Simulation summary

V2Fe3Al (P4/mmm); PBEsol+DMFT; max. long-lived d moment (PM state): 0.789 Bohr magnetons; largest instantaneous d-shell magnetic moment: 1.845 Bohr magnetons; quasi-particle mass in units of the bare band mass: 1.772
delafossite AlCuO2 (R-3m), under uniaxial strain of -2% in the [0001] direction; PBEsol+DMFT; max. long-lived d moment (PM state): 0.002 Bohr magnetons; largest instantaneous d-shell magnetic moment: 0.374 Bohr magnetons
half-Heusler NiYSb; PBEsol+DMFT; max. long-lived d moment (PM state): 0.019 Bohr magnetons; largest instantaneous d-shell magnetic moment: 0.949 Bohr magnetons
cubic CoAgP (F-43m); PBEsol+DMFT; max. long-lived d moment (PM state): 0.656 Bohr magnetons; largest instantaneous d-shell magnetic moment: 1.567 Bohr magnetons; quasi-particle mass in units of the bare band mass: 1.941
C15 Co2Ti; PBEsol+DMFT; max. long-lived d moment (PM state): 0.221 Bohr magnetons; largest instantaneous d-shell magnetic moment: 1.633 Bohr magnetons; quasi-particle mass in units of the bare band mass: 1.401
tetragonal MnRb2GeS4 (I-42m), lattice parameters set to Rb2MnSnS4 values; PBEsol+DMFT; max. long-lived d moment (PM state): 4.817 Bohr magnetons; largest instantaneous d-shell magnetic moment: 4.836 Bohr magnetons
tetragonal PdTi4 (I4/mmm); PBEsol+DMFT; max. long-lived d moment (PM state): 0.252 Bohr magnetons; largest instantaneous d-shell magnetic moment: 1.690 Bohr magnetons; quasi-particle mass in units of the bare band mass: 1.230
TiNiSi4 (R-3m); PBEsol+DMFT; max. long-lived d moment (PM state): 0.137 Bohr magnetons; largest instantaneous d-shell magnetic moment: 1.649 Bohr magnetons; quasi-particle mass in units of the bare band mass: 1.127
cubic FeGe (Pm-3m); PBEsol+DMFT; max. long-lived d moment (PM state): 0.203 Bohr magnetons; largest instantaneous d-shell magnetic moment: 1.676 Bohr magnetons; quasi-particle mass in units of the bare band mass: 1.364
cubic GaRuBa2O6 (Fm-3m); PBEsol+DMFT (remark: not the ground state); max. long-lived d moment (PM state): 2.333 Bohr magnetons; largest instantaneous d-shell magnetic moment: 2.655 Bohr magnetons
orthorhombic Nb2W3Ta (Cmm2); PBEsol+DMFT; max. long-lived d moment (PM state): 0.098 Bohr magnetons; largest instantaneous d-shell magnetic moment: 1.738 Bohr magnetons; quasi-particle mass in units of the bare band mass: 1.050
tetragonal Ag4Ti3 (I4/mmm); PBEsol+DMFT; max. long-lived d moment (PM state): 0.661 Bohr magnetons; largest instantaneous d-shell magnetic moment: 1.792 Bohr magnetons; quasi-particle mass in units of the bare band mass: 1.564